With HSE06 band edges on the r2SCAN+rVV10 line-up, we obtain for FE PbTiO3 (tetragonal, P4mm, (001) orientation) between the Ni-terminated faces of two NiAl(001) electrodes shorted together (16 cation planes, TiO2/PbO terminated (bottom/top), CsCl-type NiAl electrodes strained to the film, abrupt monodomain model, P pointing away from the top interface) (remark: this method missed its lab check; carriers spilled into the film in r2SCAN+rVV10, so barriers and fields reflect a pinned band edge, not the interface) an E_C − E_F at the interface that the polarisation points away from of 1.37 eV, an n-type Schottky barrier with polarisation pointing towards the interface of 0.02 eV, a hole Schottky barrier height with polarization pointing away from the interface of 1.48 eV and a hole barrier height for polarization directed toward the interface of 2.84 eV.